Computed values

With DFT (r2SCAN), we obtain for interstitial-type H defect near the boundary of non-crystalline Al2O3 on non-crystalline InGaZn4O7 (3.9 Å into the amorphous Al2O3 from interface 1, bonded to 1 O at charge +1, bonded to 2 Al at charge -1) (remark: one site in one model; the same calculation in HSE06 missed its lab check) an effective electron correlation energy, U_eff, of the defect in charge state 0 of -3.47 eV.